* CaIrCu [Imma]: PET-OMAD-S (machine-learned potential) formation energy per atom -0.32 eV per atom
* ZrC [P6/mmm]: MACE-MPA-0 (machine-learned potential) formation energy per atom -0.17 eV per atom; vs expt.: ZrC (Fm-3m): formation enthalpy = -44.4 kcal/mol (298 K)
* N₂Te₃O₂ [C2/c]: HSE06+D3(BJ) formation energy per atom 0.32 eV per atom
* Cd₃S₂Se [P4̄m2]: DFT-r2SCAN formation energy per atom -0.80 eV per atom
* TiMoNiAu [P4mm]: SevenNet-l3i5 (machine-learned potential) formation energy per atom -0.22 eV per atom
* BaCd₂AuZn [I4mm]: rev-vdW-DF2 formation energy per atom -0.41 eV per atom
* Ba₂SrMgO [P4/mmm]: DFT (LDA) formation energy per atom -1.21 eV per atom
* CdPbSeTe [P3m1]: r2SCAN+D3(BJ) formation energy per atom -0.39 eV per atom
* NiBiIn₄ [P4/mmm]: r2SCAN+rVV10 formation energy per atom -0.06 eV per atom
* Sc₄As₃Te [Cmmm]: DFT (LDA) (remark: doubtful: it includes the strain energy of another functional's geometry) formation energy per atom -1.41 eV per atom
* Rb2AuInBr4 [P2/m]: DFT-r2SCAN formation energy per atom -1.22 eV per atom
* Mo₂Ga₂C [P6₃/mmc]: DFT-PBEsol formation energy per atom -0.20 eV per atom